crystal	symmetry	theory	remark	formation energy from the elements [eV atom⁻¹]
PdPt3Te8	R-3m	PET-OMAD-S (machine-learned potential)	doubtful: it includes the strain energy of another functional's geometry	-0.30